adsorbed CH$_3$C(C)NCHC on Ni(111)
functional: optB88-vdW//rev-vdW-DF2
remark: the same calculation in rev-vdW-DF2 missed its lab check
formation energy referenced to gas-phase CH$_4$, NH$_3$ and H$_2$: 5.77 eV

Ni(CH3N(CH3)CHCH(CH3)O) adsorbed on Si-terminated NiSi2(111)
functional: RPBE//rev-vdW-DF2
remark: the same calculation in rev-vdW-DF2 missed its lab check
formation energy relative to Ni(s), CH$_4$(g), H$_2$O(g), NH$_3$(g) and H$_2$(g): 5.24 eV